r2SCAN+rVV10 predicts that a Sr₂PdO₃(001)/Th₂N₂Te(103) stack has an interfacial work of separation of 0.902 J m-2, a d_min (film–substrate) of 2.45 Å and an interface dipole Δ of -1.90 eV.